First-principles data

Calculations on KF in Fm$\bar{3}$m (biaxial ε$_∥$ = +1.2%, (111) plane) with DFT (PBE) yield an E$_{strain}$ of 0.567 meV/atom and an average in-plane normal stress (+ tensile, − compressive) of 0.582 GPa.
With PET-OMat-S (machine-learned potential), we obtain for Cs$_6$CoZnCl$_{10}$ in I$\bar{4}$2m (-2.4% axial strain along [110] at fixed cross-section) an E$_{strain}$ of 1.225 meV/atom and an axial stress under uniaxial loading (tensile positive) of -0.467 GPa.
With rigid-ion Morse (force field), we obtain for ordered Ge$_{0.25}$Si$_{0.75}$O$_2$ in C2 (-1.5% axial strain along [010] at fixed cross-section) an E$_{strain}$ of 0.440 meV/atom and an axial stress under uniaxial loading (tensile positive) of -0.644 GPa.
Calculations on Sn4GeS5Se5 in P3m1 (-3% uniaxial strain along [11-20]) with PET-OMat-S+D3(BJ) (machine-learned potential) yield an E$_{strain}$ of 6.458 meV/atom and an axial stress under uniaxial loading (tensile positive) of -2.997 GPa.